At the GGA-PBEsol level, the La-Ag compound La3Ag [P63/mmc, #194] (under an applied pressure of 2 GPa) shows a volume per atom of 28 Å³/atom. According to GGA-PBEsol, the In-Al-Bi compound In2AlBi3 [P3m1, #156] has a compression modulus of 38 GPa. According to PBE+D3(BJ), WMoS3Se [P3m1, #156] (ε_biax = +1% in the (0001) plane) has a volume per atom of 18 Å³/atom. At the DFT-LDA level, calcium cobalt oxide (CaCo2O4) [Cmcm, #63] shows a mass per unit volume of 5.838 g/cm³, a nearest-neighbor distance averaged over all atoms of 1.921 Å, an a of 2.897 Å, a b lattice parameter of 9.328 Å, a unit cell dimension c of 9.345 Å and a minimum nearest-neighbour distance for Co of 1.834 Å. At the DFT-LDA level, zinc selenide (ZnSe2) [P63/mmc, #194] shows an E_f of -0.1 eV atom⁻¹. According to PET-OMat-S (machine-learned potential), SrMnCO2 [Pmmm, #47] (ε_[100] = +2%, uniaxial) has a volume per atom of 13 Å³/atom. According to GGA-PBEsol, cristobalite-type BAsO4 (ε_biax = +1.5% in the (110) plane) has a computed minimum direct energy gap of 4.785 eV. According to r²SCAN, HgZnTe2 [R-3m] (on the lattice of PbZnTe2) has a mean density of states in a window of roughly ±0.2 eV centred on EF of 0.649 states/eV per atom and a Fermi velocity averaged over the Fermi surface of 5.046 10⁵ m/s. At the GGA-PBEsol level, magnesium palladium oxide (MgPdO2) [R-3m, #166] shows a computed band-gap energy of 0.0 eV. At the GGA-PBEsol level, ordered Sn0.25Ge0.75 [P63mc, #186] (remark: without LO-TO splitting) shows a highest-frequency Γ mode without LO–TO splitting of 257 cm-1. At the HSE level, a sheet of Sb2Se2Te (-1.5% biaxial strain in its plane) shows a computed minimum direct energy gap of 1.331 eV. According to PBE0@PBE, ordered Si0.75Ge0.25O2 [Pmmm, #47] (ε_[100] = +0.5%, uniaxial) has a computed minimum direct energy gap of 6.822 eV. According to PBE0@PBE, an atomically thin sheet of Ga3Te2Se (isotropic in-plane strain of +1.5%) has a computed minimum direct energy gap of 2.650 eV. According to GGA-PBE, olivine LiMnAsO4 (remark: not the ground state) has a reciprocal of the direction-averaged inverse hole effective mass of 2.191 m₀ and a maximum local spin moment of 4.137 μ_B. According to GGA-PBE, the Fe-Rh-Co compound Fe3RhCo2 [Pmma, #51] (ε_[001] = +1.6%, uniaxial) has an a of 5.764 Å, a b lattice parameter of 2.879 Å, a unit cell dimension c of 8.866 Å, a mass per unit volume of 8.767 g/cm³, a nearest-neighbor distance averaged over all atoms of 2.491 Å and a minimum first-shell coordination distance d_min of Co of 2.454 Å. According to PBE+U, gallium iron oxide (GaFe3O6) [R3, #146] has a total magnetic moment per atom of 0.5 μB per atom.